Calculated properties

Crystal  Symmetry  Case  Method  Electron affinity χ [eV]
AsS₆Sb₃  P2₁/m, monoclinic  sheet, 2-layer  optB86b-vdW  4.90
(112̄0)-oriented ordered PbS₀.₅Te₀.₅ surface  R3m, rhombohedral  12.8 Å thick film  r2SCAN  3.43